[r2SCAN] hexagonal Nb4FeS8 (space group P6_3/mmc, hexagonal): C11 = 205 GPa, C12 = 58.9 GPa, C13 = 31.4 GPa, C33 = 114 GPa, C44 = 45.1 GPa
[r2SCAN+rVV10] tetragonal SnIn2Te (space group I-42d, tetragonal): C11 = 52.2 GPa, C12 = 32.7 GPa, C13 = 31.0 GPa, C33 = 54.9 GPa, C44 = 22.3 GPa, C66 = 23.9 GPa
[r2SCAN] triclinic Gd4CaO7 (space group P-1, triclinic): C45 = -0.1 GPa, C46 = -0.4 GPa, C56 = -9.8 GPa
[r2SCAN] Pd8PtAl2 (space group C2/m): C11 = 272 GPa, C12 = 154 GPa, C13 = 115 GPa, C22 = 233 GPa, C23 = 159 GPa, C33 = 290 GPa